{"compound": "BaV2O6", "space_group": "C2/m", "system": "F substituting for O (site 2 of 3), 1 in 36", "method": "PBEsol", "lattice constant a [Å]": 11.77, "lattice constant b [Å]": 3.782, "lattice constant c [Å]": 7.396, "mean distance from the doped site to its 3 nearest neighbours [Å]": 2.084, "change in volume per atom [%]": 0.637}
{"compound": "Sc₂HfPd₃Ge₃ (010)", "space_group": "Amm2", "system": "17.4 Å film", "method": "PBEsol", "calculated band gap [eV]": 0.00}